{"compound": "Ru(dmpd)2 adsorbed on Ru(10-15) precovered with 1.2 dmpd per nm²", "system": "1.69 nm² cell, dmpd: 2,4-dimethylpentadienyl", "method": "optB88-vdW//rev-vdW-DF2", "remark": "the same calculation in rev-vdW-DF2 missed its lab check on clean surfaces; an adsorbed state may be short-lived", "adsorption energy E_ads (negative = bound) [eV]": -3.16, "ΔΔE_ads vs. clean surface (positive = weaker binding) [eV]": 1.26}
{"compound": "the reaction SiH2I2* → SiH2I* + I* on Si-terminated tetragonal WSi2(112) precovered with 14.5 Si per nm²", "system": "1.24 nm² cell", "method": "harmonic transition-state theory on rev-vdW-DF2", "remark": "this method missed its lab check on clean surfaces' barriers; the surface itself rearranges; the layer rearranges into a lower form than its reference; an adsorbed state may be short-lived; the barrier may be far too high, as the path may not begin at the reactant's lowest pose; the search may have missed a lower arrangement of the layer", "log10 of the rate constant of the forward reaction in s⁻¹ at 200 °C": 8.6, "log10 of the rate constant of the forward reaction in s⁻¹ at 300 °C": 9.3, "log10 of the rate constant of the forward reaction in s⁻¹ at 400 °C": 9.7}
{"compound": "aluminum- and gadolinium-doped Pca2_1 HfO2 with the two dopants on 6.25% and 6.25% of the cation sites respectively and 3.12% of the O sites vacant for charge compensation", "system": "stress-free, one quasi-random Hf28Al2Gd2O62 cell, uniform polarization reversal with oxygen crossing the cation planes, through Pbcm", "method": "r2SCAN+rVV10", "remark": "the polar phase is strongly distorted", "average anion displacement relative to the cations [Å]": 0.909, "effective charge of an anion over its travel [e]": -2.01}
{"compound": "ZnF2(110)", "system": "ligand transfer F* + B(CH3)3 → CH3* + BF(CH3)2, which hands CH3 to a top Zn atom (originally bonded to 5 F), 1.65 nm² cell", "method": "HSE06-D3(BJ)//r2SCAN+rVV10", "remark": "r2SCAN+rVV10 missed its lab check on barriers", "activation barrier relative to the adsorbed state [eV]": 1.03, "energy of the transition state relative to the isolated reactants [eV]": 0.33, "reverse activation energy from the adsorbed products [eV]": 0.44, "overall barrier including desorption (largest rise from any state to a later one) [eV]": 1.32}
{"compound": "aqueous acid hydrolysis with H3O⁺ of the Zr–O bond of Zr(OSiH3)2(OH)–OSiH3 (cluster model of Zr silicate)", "system": "3 further explicit waters, etchant at 1 mol/L, hydrolysis", "method": "LC-ωPBE-D3(BJ)/SMD//B3LYP-D4", "remark": "this method missed its lab check; includes the metal's uptake of water; the metal may hold too few waters; forms with a further bridge, which can be much lower, were left out", "G(reactant complex) − G(separated reactants) at 25 °C [kJ/mol]": -44.7, "activation free energy ΔG‡ for breaking the Zr-O bond at 25 °C (referenced to infinitely separated reactants) [kJ/mol]": 1.4, "Gibbs free energy change from the separated reactants to the product complex at 25 °C [kJ/mol]": -12.6}
{"compound": "hexagonal La2O3", "space_group": "P-3m1", "system": "point defect Cr_La, charge -1, spin 2, about C1 symmetry, nucleus: O with 3 La at 2.27 to 2.34 Å, 3.29 Å from the atom with the most spin", "method": "PBEsol on HSE06 geometries", "isotropic hyperfine parameter a for ¹⁷O [MHz]": -1.67, "uniaxial hyperfine constant b of the oxygen-17 nucleus (A∥ = a + 2b) [MHz]": -0.46, "eQV_zz/h at the ¹⁷O nucleus [MHz]": 1.08, "net unpaired spin inside the atomic Voronoi polyhedron [electrons]": 0.017}
{"compound": "gaseous SiF2(OSiMe3)", "system": "name: difluoro(trimethylsiloxo)silicon", "method": "binary-encounter-Bethe (BEB) theory on G0W0 levels//ωB97X-D3(BJ)", "remark": "not checked against measurements", "total ionisation cross section σ_ion for 10 eV electrons [Å²]": 0.0301, "total ionisation cross section σ_ion for 12 eV electrons [Å²]": 0.331, "total ionisation cross section σ_ion for 15 eV electrons [Å²]": 1.49, "total ionisation cross section σ_ion for 20 eV electrons [Å²]": 5.35, "total ionisation cross section σ_ion for 30 eV electrons [Å²]": 11.5, "total ionisation cross section σ_ion for 50 eV electrons [Å²]": 16.8}
{"compound": "pseudomorphic Si0.5Ge0.5 on Si(001)", "system": "Si atom (bonded to 2 Si at 2.36 to 2.50 Å and 1 Ge at 2.40 Å; 2.0 Å from the defect's centre; 3.5 Å into the Si0.5Ge0.5 from the interface) at a Si vacancy (charge 0; 4.9 Å into the Si0.5Ge0.5 from the interface) in a stack", "method": "HSE06 ΔSCF", "remark": "atoms' shifts narrowly missed their lab check; one small model of the interface; the frozen core made Si's shifts 12% too large in test molecules", "ΔEB(Si 2p) with respect to the mean EB inside the Si0.5Ge0.5 without the defect [eV]": 0.17}
{"compound": "wurtzite AlN", "space_group": "P63mc", "system": "Zn on Al's site next to a vacancy of N, net spin 1 μB at charge +1 and 0 μB at charge 0", "method": "r²SCAN", "remark": "this method missed its lab check", "(0/1+) charge transition level above the VBM [eV]": 0.96, "donor ionization energy (0/1+) [eV]": 3.94}
{"compound": "N_O point defect close to the interface of amorphous HfO2 on amorphous InGaZn4O7", "system": "0.8 Å into the amorphous InGaZn4O7 from interface 2, at a site bonded to 1 Hf + 1 In + 2 Zn", "method": "TASK", "remark": "one site in one model; a metastable level in HSE06; the glass itself may hold the carrier; includes a wider rearrangement of the stack; not converged with the cell's size; the same calculation in HSE06 missed its lab check", "(+4/+3) charge transition level above the a-InGaZn4O7 VBM [eV]": 1.40, "(+2/+1) charge transition level above the a-InGaZn4O7 VBM [eV]": 1.53}
{"compound": "perovskite BaZrO3 supercell of 8 formula units with 1 Ba removed and 2 H added interstitially", "system": "lowest arrangement found, stress-free, space group Pmm2, pseudocubic axes a ≤ b ≤ c", "method": "PBEsol", "remark": "the same calculation in r2SCAN+rVV10 missed its lab check", "frequency of the a-polarised soft phonon [cm⁻¹]": 171, "soft TO mode frequency for E ∥ b [cm⁻¹]": 123, "soft TO mode frequency for E ∥ c [cm⁻¹]": 95, "fraction of the a-axis ionic permittivity due to the soft mode": 0.17, "proportion of the ionic dielectric response along b arising from the soft phonon": 0.13, "relative contribution of the soft mode to the lattice dielectric constant along c": 0.25}
{"compound": "MgO", "space_group": "Fm-3m", "system": "N on O's site next to N on O's site, charge -1, spin 1/2, about D2h symmetry, nucleus: O with 6 Mg at 2.05 to 2.16 Å, 3.02 Å from the atom with the most spin, mean of 4 alike", "method": "r2SCAN on HSE06 geometries", "eQV_zz/h at the ¹⁷O nucleus [MHz]": 0.59, "net unpaired spin inside the atomic Voronoi polyhedron [electrons]": -0.001}
{"compound": "4H-SiC(0001) surface with 1 ML OH (one per outermost Si atom)", "system": "ordered monolayer of the aminosilane C10H17NSi (O-H* + R-SiMe2(NMe2) → O-SiMe2R* + HNMe2, R = phenyl), 2.44 molecules per nm², 1 per cell", "method": "rev-vdW-DF2", "remark": "not checked against measurements; on the hexagonally stacked one of this polytype's two terraces", "ΔE_rxn per molecule (vs uncoated surface + gas, negative if favourable) [eV]": -0.02, "grafting energy per unit area from the vapour onto the ungrafted surface (negative = favourable) [eV/nm²]": 0.0}
{"compound": "tetragonal InAlP2", "space_group": "P-4m2", "system": "point defect Na_In", "method": "DD-RSH-CAM", "remark": "a further charge may be stable", "highest thermodynamically stable charge state [e]": 1, "lowest stable charge state q [e]": -2}
{"compound": "layered hexagonal ZnO doped with 8.33 cat% Cd, held flat", "system": "clamped to the wurtzite phase's (0001) plane at -2% biaxial strain, one quasi-random Zn44Cd4O48 cell", "method": "r2SCAN+rVV10", "remark": "not checked against measurements", "unit-cell dimension a [Å]": 3.191, "c [Å]": 5.371}
{"compound": "bare (0001) surface of θ-TaN ending in an Ta layer", "system": "ordered monolayer of the carboxylic acid C5H10O2 (R-COOH → RCOO* + ½ H2, R = butyl), 3.84 molecules per nm², 2 per cell", "method": "rev-vdW-DF2", "remark": "not checked against measurements", "work function Φ of the uncoated substrate [eV]": 5.26}
{"compound": "HBr/Ni(100), clean surface", "system": "coverage 1.04 per nm², intact", "method": "r2SCAN+rVV10", "remark": "at best metastable, as a reacted form is lower in r2SCAN+rVV10", "Bader net charge on the adsorbed molecule or its fragments [e]": 0.06, "change in surface work function due to the adsorbate [eV]": -0.56, "adsorbate magnetic moment, Hirshfeld spin analysis, magnitude [μB]": 0.00}
{"compound": "orthorhombic HfO2", "space_group": "Pca21", "system": "La_Hf–Mg_Hf complex, charge 0, spin 1/2, about C1 symmetry, nucleus: O with 2 Hf at 2.03 Å and 1 La at 2.37 Å, 2.54 Å from the atom with the most spin", "method": "HSE06", "remark": "the electron may be partly the host's own; the sign means little, as η is near 1", "eQV_zz/h at the ¹⁷O nucleus [MHz]": 1.01, "asymmetry parameter η": 0.93}
{"compound": "an extra Zr atom in amorphous Si3N4", "system": "charge 0, mean over cells", "method": "PBEsol on r2SCAN geometries", "remark": "not checked against measurements; a learned potential made the glass; the guest binds to a flaw of the glass in some cells; a lower path may be missing", "ΔE‡ for 10 Å migration from the lowest-energy site [eV]": 4.87}
{"compound": "Sr-site-substituted SrTiO3 in the perovskite structure (4 Ca per 8 f.u.)", "system": "one quasi-random cell, (111) film at -2% biaxial strain, space group P1", "method": "LDA", "remark": "not checked against measurements", "avg. in-plane stress (tensile +, compressive −) [GPa]": -7.1}
{"compound": "GaN", "system": "Sn_Ga–N_i complex, charge 0, C1 but nearly Cs symmetry, local vibrational mode: the 3rd highest of 4, in a phonon gap", "method": "PBEsol at r2SCAN's lattice", "remark": "its lab check passed, but had no case like this", "harmonic frequency ω [cm⁻¹]": 501}
{"compound": "OSG network (SiCOH) of composition Si22C22O33H66 with as many CH3 groups as silicon atoms", "system": "reaction Si-CH3 + HBr → Si-Br + CH4 of one molecule with one Si-CH3 bond, at one 1.85 Å bond picked for a low transition state, with the attacked Si bonded to 2 O and 2 C, and the leaving C to 3 H and 1 Si at angles of 111°, 111° and 113° to the bond", "method": "r2SCAN on r2SCAN+rVV10 geometries", "remark": "not checked against measurements; the glass is a bond-switching model", "initial-state energy (molecule next to the bond) referenced to the free gas and the bare glass [eV]": -0.04}
{"compound": "rock-salt TaC", "space_group": "Fm-3m", "system": "vacancy-mediated In diffusion on the Ta sublattice, path: the lowest for long-range travel", "method": "PBEsol", "remark": "not checked against measurements", "E_mig [eV]": 5.40}
{"compound": "zinc-blende GaAs", "space_group": "F-43m", "system": "Ag on Ga's site, in its lowest form at each charge", "method": "DD-r2SCAN", "minimum eigenvalue of the elastic dipole tensor P(q = -1), electron chemical potential at the VBM (positive for a defect that expands the host) [eV]": -2.1, "middle eigenvalue of the elastic dipole tensor, charge state -1, EF at the valence band maximum (positive for lattice expansion) [eV]": 5.1, "maximum eigenvalue of the elastic dipole tensor Pij for q = -1 and EF = E_VBM (positive = expansive) [eV]": 5.1}
{"compound": "cubic Y2O3", "space_group": "Ia-3", "system": "point defect Sb_Y, in its lowest form at each charge", "method": "r²SCAN", "remark": "its two charges lie on unlike sites or axes; not checked against measurements", "(2-/0) charge transition level above the VBM [eV]": 3.73, "pressure coefficient of ε(0/-2) − EV [meV/GPa]": 38, "pressure coefficient of the depth of the (0/-2) charge transition level below the conduction band edge [meV/GPa]": -11}
{"compound": "solid Cr(C12H13)2 (C12H13 has SMILES Cc1cc2c(C)ccc(C)[c-]2c1)", "system": "molecular crystal, space group P21/c, 6 formula units per primitive cell", "method": "PBE0-D4//rev-vdW-DF2", "remark": "the same calculation in rev-vdW-DF2 missed its lab check on differences between like compounds", "magnitude of the static lattice energy (vibrations neglected) [kJ/mol]": 114.7, "molar enthalpy of sublimation at T = 298 K, taken as the electronic sublimation energy minus 2RT [kJ/mol]": 109.8, "D4 dispersion contribution to the static sublimation energy [kJ/mol]": 126.7}
{"compound": "zinc-blende ZnS", "space_group": "F-43m", "system": "N on S's site, charge -1", "method": "r²SCAN", "remark": "such values missed their lab check, which had only other elements", "Zn 2p ΔBE (initial state, defective minus perfect crystal, 4-atom average at 2.0 Å from the defect center) [eV]": -0.94, "S 2p ΔBE (initial state, defective minus perfect crystal, 11-atom average at 3.7 Å from the defect center) [eV]": -0.46}
{"compound": "bare β-Si3N4(10-10)", "system": "Cl atom (bonded to Si of the surface) of reacted HCl (split into Cl (on Si) and H (on N)), coverage 0.76 per nm²", "method": "r2SCAN+rVV10", "remark": "other products may be lower", "adsorbate–surface Cl–Si bond length [Å]": 2.04, "Δz above the uppermost heavy atom of the adsorbate-free surface [Å]": 2.5}
{"compound": "single B adatom on the Ag(100) surface", "method": "r2SCAN+rVV10", "remark": "the saddle lies beneath the surface", "nearest-neighbor Ag distance at the saddle point of the minimum-barrier hop [Å]": 2.10, "saddle-point height over the outermost atom of the clean surface, lowest-energy hopping path [Å]": -0.37, "Bader charge in the transition state (TS) of the easiest hop [e]": -0.04, "abs(μ_spin) on the adatom (Hirshfeld, easiest-hop saddle) [μB]": 0.00}
{"compound": "BSG (Si30B8O72, B:Si = 4:15)", "system": "reaction Si-O + H2 → Si-H + H-O of one molecule with one Si-O bond, at one 1.62 Å bond picked for a low transition state, with the attacked Si bonded to 4 O, and the leaving O to 1 B and 1 Si at an angle of 136° to the bond, in the product", "method": "r2SCAN+rVV10", "remark": "the glass is a bond-switching model", "atoms-in-molecules (AIM) charge on the Si undergoing attack [e]": 3.12, "leaving O Bader charge [e]": -1.44, "net atomic charge of the molecule's attacking H from Bader analysis [e]": -0.66, "net Bader charge on the transferring H [e]": 0.64}
{"compound": "SnF4 (001)", "system": "reaction Sn* + 4 F* + 4 C2H6(g) → Sn vacancy + Sn(C2H5)4(g) + 4 HF(g) at a top Sn atom (originally bonded to 6 F), 1.65 nm² cell", "method": "ωB97M-V//r2SCAN+rVV10", "remark": "r2SCAN+rVV10 missed its lab check on which materials etch", "overall reaction energy per removed atom [eV]": 7.39}
{"compound": "amorphous Ga-Zn oxide (Ga:Zn = 5:1)", "system": "O atom (bonded to 2 Ga and 1 Zn; 2.96 Å from the defect) at an O vacancy holding two H (charge +2; as one H on metal and a hydroxyl; the missing O was bonded to 3 Ga; nearest metals Ga at 1.6 Å, Ga at 2.6 Å, Ga at 3.0 Å, Ga at 3.3 Å and Ga at 3.3 Å)", "method": "r²SCAN", "remark": "not checked against measurements; a learned potential made the glass; without the cell's charged background, about 0.2 eV higher per unit of positive charge; with the core hole its sign may differ", "O 1s binding energy shift in the initial-state approximation, relative to the O mean in the pristine film [eV]": 0.21, "initial-state chemical shift of the O 1s XPS binding energy from the same atom's defect-free value [eV]": -0.06}